Calculated properties

Hf on Ga's site near the interface of amorphous HfO2 on amorphous InGa3Zn2O8, 1.4 Å into the amorphous InGa3Zn2O8 from interface 1, at a site bonded to 5 O
functional: TASK
remark: one site in one model; shallow levels aren't counted; includes a wider rearrangement of the stack
thermodynamically stable charge state for all Fermi levels in the gap of amorphous InGa₃Zn₂O₈: 1 e